compound; space group; case; theory; result
CdSnSSe; Pmm2; on the lattice of PbSnSSe; LDA; D(E) averaged from about 0.2 eV below to about 0.2 eV above EF 0.129 states/eV per atom
YMn3Hf3Ge6; P6mm; -; PET-OMat-S (machine-learned potential); bulk modulus 101 GPa
Y₂BiO₂; I4/mmm; -0.75% biaxial strain in the (001) plane; GGA-PBEsol; perpendicular strain ε⊥ along the (001) normal 0.479 %
ordered CdTe₀.₅Se₀.₅; Cm; -3% uniaxial strain along [010]; r2SCAN+D3(BJ); calculated band gap 0.78 eV